First-principles data

HSE run on V4N2PAs (space group P-6m2), (11-20) slab, 6.0 Å slab finished: calculated band-gap energy = 0.0 eV